Calculated properties

r²SCAN+rVV10//rev-vdW-DF2 predicts that the reaction HCOOH* → HCO* + OH* on Ir(211) precovered with 1.6 (MeCp) per nm² (lateral cell area: 1.82 nm²) (remark: the same calculation in rev-vdW-DF2 missed its lab check on clean surfaces' barriers; any barrier to entering the layer is left out) has an apparent activation barrier, referenced to the gas-phase reactant of -0.90 eV.